Task: estimate the B3LYP-D4/C-PCM result for the second intermediate in the aqueous cleavage of the Si-N bond of Si(OSiH3)(NH2)2-NHSiH3 (a cluster model of silicon oxynitride) by H3PO4 with H3O⁺ (3 further explicit waters, etchant at 1 mol/L, its parts already together, associative path; at this point: adduct).
Answer: length of the Si–N bond to the leaving group 1.767 Å

Task: estimate the transition-state theory on r²SCAN+rVV10 result for the Co monomer on Cu(100) with a quarter of the first-layer atoms replaced by Ga (remark: not checked against measurements; the added element's arrangement is assumed).
Answer: single-path hopping rate in the most favorable direction at 25 °C 47 s⁻¹, single-path hopping rate in the most favorable direction at 100 °C 7400 s⁻¹, single-path hopping rate in the most favorable direction at 250 °C 2.3e+06 s⁻¹ and single-path hopping rate in the most favorable direction at 400 °C 5.7e+07 s⁻¹

Q: What does rev-vdW-DF2 give for the band of the symmetric C-H stretch of CH3 bonded to Al and Rh (one mode per cell) at the reacting site before the step Cl* + AlMe2* → AlMe2Cl (earlier: AlMe2Cl monomer dissociates at its bond to Cl) on clean Rh(111) surface (cell area 1.0 nm²)?
A: The d_avg of the bonds involved in the stretching mode is 1.106 Å.

Task: estimate the RPBE//r²SCAN+rVV10 result for the reaction N-H* + SiH2(NEt2)2 → N-SiH2(NEt2)* + HNEt2 (first ligand exchange) on (NH2 + H)/AlN(10-10) at a coverage of one NH2 on each surface Al and one H on each surface N (0.93 nm² supercell) (remark: not checked against measurements).
Answer: initial-state adsorption energy ΔE_ads (negative if energetically favourable) 0.56 eV, ΔE_rxn (separated reactants → separated products) 0.35 eV, reaction energy from separated reactants to separated products at the most favorable site found 0.11 eV, energy change on going from infinitely separated reactants to surface-bound products, before any desorb 0.90 eV and desorption energy E_des of the gaseous product -0.55 eV

Task: estimate the DD-PBE0 on HSE06 geometries result for substitutional barium on the hafnium site adjacent to a vacant oxygen site in monoclinic hafnium oxide (charge +1, spin 1/2, on the O site with 3 Hf at a mean 2.08 Å, about C1 symmetry, nucleus: Hf with 7 O at 2.01 to 2.27 Å, 4.07 Å from the atom with the most spin) (remark: this charge is never the stable one).
Answer: integrated spin magnetization in the atom's Voronoi volume 0.002 electrons

Task: estimate the LAK with a full core hole on r²SCAN geometries result for a hydroxyl's O at interstitial H (charge +1) in amorphous mixed oxide of indium, gallium and zinc in the atomic proportions 1:3:2 (remark: such values missed their lab check; a learned potential made the glass; some sites include a lasting rearrangement of the glass).
Answer: defect-induced shift of the O K-edge XAS onset for the same atom (highest of 35 sites) 2.60 eV, 1σ spread in the O K-edge onset shift across 35 sites 0.38 eV, per-atom defect-induced shift of the O K-edge onset, averaged over the 3 O sites coordinated by 2 Ga 1.97 eV, E_onset(defect) − E_onset(defect-free) for the O K edge of the same atom, averaged over the 5 sites bound to 1 Ga and 1 Zn 1.66 eV, E_onset(defect) − E_onset(defect-free) for the O K edge of the same atom, averaged over the 3 sites bound to 1 Ga and 2 Zn 2.04 eV and E_onset(defect) − E_onset(defect-free) for the O K edge of the same atom, averaged over the 6 sites bound to 1 In and 1 Ga 1.96 eV

Task: estimate the r²SCAN+rVV10 result for the reaction GaMe3 → GaMe2* + Me* (dissociative adsorption) on clean α-quartz SiO2(0001) with its dangling bonds closed by Si-O-Si linkages (1.44 nm² supercell) (remark: another bond may react more easily; may be largely strain).
Answer: equilibrium length of the product's newly created Ga-O bond 2.03 Å and equilibrium length of the product's newly created C-Si bond 1.85 Å

Task: estimate the DD-r²SCAN result for Na on In's site in bixbyite In2O3 [Ia-3] (on the In site with 6 O neighbours at a mean 2.19 Å, net spin 1 μB at charge +1 and 0 μB at charge 0) (remark: the same atoms are lower as another defect; the carrier changes its orbital on the way; the host also self-traps holes; from an extrapolated curve; such barriers missed their lab check, and real ones can be far lower).
Answer: classical hole capture barrier at charge 0 from the configuration coordinate diagram 0.00 eV

Q: What does r²SCAN with HSE06 band edges give for substitutional tungsten on the zirconium site in ordered Hf0.5Zr0.5O2 [Cmmm, no. 65] (remark: spin-orbit coupling matters here, and is left out; less sure for a partly filled d or f shell; a charge may not be stable; the carriers may be the host's own; the host's gap may be too narrow)?
A: The ε(-1/-3) − Ev is 5.04 eV and the Ec − ε(-1/-3) is 0.26 eV.

Task: estimate the harmonic transition-state theory on RPBE//rev-vdW-DF2 result for the reaction TiI4* + SiCl3* → TiI3* + SiCl3I* on Si-terminated C49-TiSi2(021) (axes a < c < b) (remark: the surface itself rearranges; the barrier may be too low, as DFT didn't follow the whole path).
Answer: log10 of the forward reaction rate per site in s⁻¹ at unit coverages and 200 °C -1.1, log10 of the forward reaction rate per site in s⁻¹ at unit coverages and 300 °C 1.4, log10 of the forward reaction rate per site in s⁻¹ at unit coverages and 400 °C 3.1 and log10 of the reverse rate constant in s⁻¹ at 300 °C, per site at unit coverages 4.0

Task: estimate the HSE06 on r²SCAN geometries result for an O atom (bonded to 3 Ga; 3.02 Å from the defect) at an O vacancy holding one H (charge +1; as H on metal; the missing O was bonded to 2 Ga and 1 Zn; nearest metals Ga at 1.6 Å, Zn at 2.3 Å, Ga at 2.8 Å, Ga at 2.8 Å and Ga at 3.2 Å) in amorphous GaZnO_x (Ga/Zn = 5/1) (remark: such values missed their lab check; a learned potential made the glass).
Answer: ¹⁷O quadrupole coupling constant (C_Q) 6.49 MHz

Task: estimate the r²SCAN result for an O atom (bonded to 1 In and 2 Zn; to 2 In and 2 Zn without the defect; 3.30 Å from the defect) at an O vacancy (charge 0; the missing O was bonded to 2 In and 2 Zn; nearest metals In at 1.7 Å, Zn at 1.7 Å, In at 2.4 Å, Zn at 2.7 Å and Zn at 3.1 Å) in amorphous In-Ga-Zn oxide (In:Ga:Zn = 5:1:6) (remark: not checked against measurements; a learned potential made the glass; with the core hole its sign may differ).
Answer: O 1s binding energy shift in the initial-state approximation, relative to the O mean in the pristine film -0.38 eV and ΔEB(O 1s, initial state) with respect to the same site in the defect-free cell -0.40 eV

Task: estimate the rev-vdW-DF2 result for the reaction SiI* + H* → HI* + Si* on Si-terminated NiSi2(111) precovered with 15.6 Si per nm² (1.15 nm² cell) (remark: this method missed its lab check on clean surfaces' barriers; an adsorbed state may be short-lived; the surface itself rearranges; no saddle, and the path may rise further).
Answer: peak energy of the proposed pathway relative to the adsorbed products at infinite separation 0.41 eV

Task: estimate the HSE06 result for substitutional yttrium on the silicon site in 4H-silicon carbide [P63mc, no. 186] (neutral defect with 1 unpaired electron, at the Si k site of the 4H polytype) (remark: rough, as its electronic state depends on the k-points).
Answer: on-site force constant of Y along the softest direction 16.4 eV/Å², middle eigenvalue of the on-site force-constant matrix of Y 19.1 eV/Å² and Y self-force constant along the stiffest principal axis 23.1 eV/Å²

Q: What does transition-state theory on RPBE with r²SCAN+rVV10's prefactor give for a single Nb atom adsorbed on Al(111) (remark: the same calculation in r2SCAN+rVV10 missed its lab check on barriers; functionals disagree on its spin; the prefactor is assumed, and may be tenfold off)?
A: The Γex per path for adatom exchange with a surface atom at 25 °C is 190000 s⁻¹, the Γex per path for adatom exchange with a surface atom at 100 °C is 5.2e+06 s⁻¹, the Γex per path for adatom exchange with a surface atom at 250 °C is 2.2e+08 s⁻¹ and the Γex per path for adatom exchange with a surface atom at 400 °C is 1.8e+09 s⁻¹.

Q: What does PBEsol on r²SCAN geometries give for Pd on Ta's site in amorphous Ta50C25N25 (mean over sites) (remark: not checked against measurements; a learned potential made the glass; some hops differ from the host atom's; only 2 sites gave a value; sites were chosen for an easy hop of the host's atom)?
A: The impurity–vacancy binding energy with a neighboring V_Ta (positive values mean attraction) is -0.48 eV.

Q: What does HSE06 give for Mg on Si's site next to Si on N's site in β-Si3N4 [P63/m] (on the N site with 3 Si neighbours at a mean 1.74 Å, net spin 1 μB at charge +2 and 0 μB at charge +1, in a metastable form at charge +1) (remark: it has rearranged away from the named sites; a lower electronic state was found; such values missed their lab check)?
A: The relaxation energy in charge state +2, from the equilibrium geometry of charge state +1 is 0.93 eV, the S (q = +2, from the q = +1 geometry) is 29, the energy of the effective phonon mode at charge +2, 1D configuration coordinate for the +2/+1 transition is 26 meV, the relaxation energy in charge state +1, from the equilibrium geometry of charge state +2 is 0.94 eV, the S (q = +1, from the q = +2 geometry) is 22 and the energy of the effective phonon mode at charge +1, 1D configuration coordinate for the +2/+1 transition is 35 meV.

Task: estimate the ωB97M-V//ωB97X-D3(BJ) result for the gas-phase dissociation MnCp(CO)2(NCMe)⁺ → MnCp(CO)(NCMe)⁺ + CO (NCMe: acetonitrile) (remark: not checked against measurements; far from the other functionals; the double hybrid and the other functionals disagree; a ground state's spin is unsure).
Answer: dissociation energy at 0 K 0.59 eV

Task: estimate the HSE06 result for substitutional silicon on the arsenic site adjacent to a vacant gallium site in cubic gallium arsenide (minimum-energy configuration at every charge state) (remark: the pair may not be bound).
Answer: thermodynamic transition level ε(-2/-3) relative to the valence band maximum at a hydrostatic volumetric strain of -1.5% 1.159 eV, thermodynamic transition level ε(-2/-3) relative to the valence band maximum at a hydrostatic volumetric strain of +1.5% 1.150 eV, ε(-2/-3) − E_VBM for the lowest-energy orientation under [110] uniaxial stress at -1% strain 1.119 eV and ε(-2/-3) − E_VBM for the lowest-energy orientation under [110] uniaxial stress at +1% strain 1.132 eV

Q: What does r²SCAN give for an O atom (bonded to 2 In and 2 Zn; 3.47 Å from the defect) at an O vacancy (charge +2; the missing O was bonded to 2 In and 2 Zn; nearest metals Zn at 2.2 Å, In at 2.5 Å, In at 2.6 Å, Zn at 2.7 Å and Zn at 3.1 Å) in amorphous InZnO_x (In/Zn = 1/2) (remark: not checked against measurements; a learned potential made the glass; without the cell's charged background, about 0.2 eV higher per unit of positive charge; with the core hole its sign may differ)?
A: The O 1s binding energy shift in the initial-state approximation, relative to the O mean in the pristine film is -0.01 eV and the ΔEB(O 1s, initial state) with respect to the same site in the defect-free cell is 0.05 eV.

Q: What does LAK on r²SCAN geometries give for an In atom (neighbours O at 2.12, 2.14, 2.16, 2.17 and 2.32 Å; nearest metal Zn at 3.07 Å; 5.14 Å from the defect) at an O vacancy with one H 2.6 Å away (charge 0; as H on metal; the missing O was bonded to 4 In; the metals nearest to the vacant site are In at 2.1 Å, In at 2.2 Å, In at 2.6 Å, In at 2.7 Å and Ga at 3.6 Å) in low-density amorphous InGaZnO4 (5.53 g/cm³) (remark: a learned potential made the glass; this form is never the stable one in HSE06)?
A: The atomic s spin population ρs in the PAW sphere is 0.000 electrons, the np↑ − np↓ within the atomic PAW sphere is -0.001 electrons and the l = 2 spin population in the atom's PAW augmentation sphere is 0.000 electrons.

Q: What does r²SCAN+rVV10 + spin-orbit coupling give for an adatom of Cl on free-standing monolayer MoS2 (2H) under 4% biaxial tension (remark: such values missed their lab check)?
A: The ε(+1/0) − Ev is 0.12 eV, the donor ionization energy (+1/0) is 0.75 eV, the (+1/0) charge transition level relative to the vacuum level is -5.78 eV, the acceptor ionization energy (0/-1) is 0.87 eV, the Ec − ε(0/-1) is 0.01 eV and the (0/-1) charge transition level relative to the vacuum level is -5.03 eV.

Q: What does HISS give for Ti on Y's site in cubic Y2O3 [Ia-3] (on the Y site with 6 O neighbours at a mean 2.28 Å, net spin 0 μB at charge +1 and 1 μB at charge 0) (remark: this method missed its lab check)?
A: The ε(+1/0) − Ev is 3.85 eV and the donor ionization energy (+1/0) is 2.58 eV.

Task: estimate the binary-encounter-Bethe (BEB) theory on G0W0 levels//ωB97X-D3(BJ) result for gaseous Ga(CF3)2 (name: bis(trifluoromethyl)gallium) (remark: not checked against measurements).
Answer: total electron ionization cross section at 70 eV 12.2 Å², total electron ionization cross section at 100 eV 13.0 Å², total electron ionization cross section at 200 eV 12.1 Å², total electron ionization cross section at 500 eV 8.14 Å² and total electron ionization cross section at 1000 eV 5.27 Å²

Q: What does PBEsol on r²SCAN geometries give for iridium diffusion via vacancies in niobium [Im-3m, no. 229] (occupying the Nb lattice site, associated with a missing Nb atom) (remark: not checked against measurements)?
A: The activation energy for migration in three dimensions is 1.95 eV, the highest saddle-point energy for solute jumps, relative to the most stable solute–vacancy pair is 1.95 eV and the solute–vacancy binding energy (positive = attractive) is 0.24 eV.

Q: What does HSE06 + transition-state theory with r²SCAN prefactors give for H interstitial in 2:1:2 (In:Ga:Zn) amorphous In-Ga-Zn oxide (161-atom supercell, sample 7) (remark: a learned potential made the glass; the activation energy is too high, to judge by measurements)?
A: The Arrhenius pre-exponential of the diffusivity as log10(D0 in cm²/s), q = +1, T = 100–400 °C is -0.9.

Q: What does r²SCAN+rVV10//rev-vdW-DF2 give for the reaction MoP* → Mo* + P* on Mo/N-terminated β-Mo2N(001) (remark: this method puts whole depositions too far uphill)?
A: The reaction energy for separately adsorbed reactants and products is 0.22 eV.

Task: estimate the r²SCAN result for interstitial Cl in WSi2 [I4/mmm] (most stable site, Cl next to 2 W and 6 Si).
Answer: closest Cl-W contact 2.19 Å, closest Cl-Si contact 2.20 Å and separation of the chlorine atom from the closest ideal Cl-neighboring silicon lattice site 1.66 Å

Task: estimate the PW6B95-D3(BJ)//ωB97X-D3(BJ) result for the gas-phase oxidative addition WCp2 + Cl2 → WCp2Cl2 (remark: the same calculation in ωB97M-V missed its lab check on activation energies; spin-contaminated; strong spin-orbit coupling is left out).
Answer: Δ‡H at 298 K (singlet PES, referenced to separated reactants) 5.1 kJ/mol

Task: estimate the r²SCAN on HSE06 geometries result for substitutional strontium on the gallium site in hexagonal gallium nitride (charge +1, spin 1, about Cs symmetry, nucleus: Ga with 4 N at 1.91 to 1.99 Å, 1.99 Å from the atom with the most spin, mean of 2 alike) (remark: the isotropic part lacks core polarization; in a test radical the isotropic part was over 25% off the all-electron value).
Answer: gallium-69 contact hyperfine constant -37.2 MHz and ⁶⁹Ga anisotropic hyperfine parameter b (A∥ = a + 2b) -1.21 MHz

Q: What does RPBE//rev-vdW-DF2 give for the reaction O2* → 2 O* on Ru(0001) precovered with 1.3 hfac per nm² (1.59 nm² cell, hfac: hexafluoroacetylacetonate) (remark: any barrier to entering the layer is left out; no saddle was found on the path; the top lies below the separated reactants or products)?
A: The top of the proposed energy profile, with the gas-phase reactant as the zero of energy is -1.35 eV.

Q: What does LC-ωPBE-D3(BJ)/SMD//B3LYP-D4 give for the aqueous cleavage of the Ta-O bond of TaO(OH)2-OTaO(OH)2 (a cluster model of Ta2O5) by acid hydrolysis with H3O⁺ (4 further explicit waters, etchant at 1 mol/L, hydrolysis) (remark: this method missed its lab check; the metal has fewer neighbors than in many solids, so may react far more easily than its film; the metal may hold too few waters; ωB97M-V's barriers on metals are below measured ones; forms with a further bridge, which can be much lower, were left out)?
A: The lg(k/s⁻¹) per bond from Eyring theory at 25 °C and c(etchant) = 1 mol/L is 1.5.